V6Cr4MoIn (space group Immm) by SevenNet-l3i5 (machine-learned potential) → transverse sound velocity vt of the polycrystalline aggregate 2.692 km s⁻¹, elastic-constant Debye temperature TD 377.6 K
Hf2ZrNbS8 (space group P3m1), N atom occupying a S lattice site (site 1 of 8), on 1 of 24 sublattice sites by r2SCAN+D3(BJ) → ΔE_sub 1.7 eV
YNb2Pd9 (space group I4/mmm), neutral Pd-site vacancy (site 3 of 4), supercell of 24 atoms by HSE06 → density of electronic states g(E) within roughly 0.4 eV on either side of the Fermi level 0.314 states/eV per atom
Mg2Pb5Se7 (space group P-1) by HSE06 → theoretical largest gap near EF 1.034 eV, theoretical electronic gap between occupied and empty levels 1.034 eV